crystal, space group, theory, remark, result, measured
V2Si5C7, "R3m, No. 160", PET-OMat-S (machine-learned potential), -, lowest optical-branch frequency at the BZ center (negative for an imaginary mode) 76.06 cm^-1, -
La3O4At, "P4/mmm, No. 123", LC-ωPBE, -, calculated band gap 8.96 eV, -
Gd3Pd3AlGa2, "Amm2, No. 38", PET-OMat-S (machine-learned potential), -, heat of formation -0.86 eV per atom, -
molysite (FeCl3), R-3, r2SCAN+rVV10, not the ground state, maximum spin magnetic moment on a single atom 4.039 μ_B, "ordered moment 4.3 μB (for Fe, 4.2 K)"